Compound	System	Theory	Remark	Shortest I-W bond length between adsorbate and surface [Å]
EtI adsorbed on bare W(110)	coverage 0.88 per nm², intact	vdW-DF2	at best metastable, as a reacted form is lower in r2SCAN+rVV10	2.98